| Formula | Symmetry | Functional | Remark | Computed optical band gap (G0W0-BSE) [eV] | experimental value |
|---|---|---|---|---|---|
| BN | F-43m, #216 | G0W0 with the Bethe-Salpeter equation (from r²SCAN) | estimated for the indirect exciton, with the direct one at 11.26 eV | 6.24 | band gap = 6.0 eV (cubic (zincblende), indirect) |
| Ca₂Hf₃O₈ | C2/m, #12 | G0W0 with the Bethe-Salpeter equation (from r²SCAN) | estimated for the indirect exciton, with the direct one at 5.92 eV | 5.77 | - |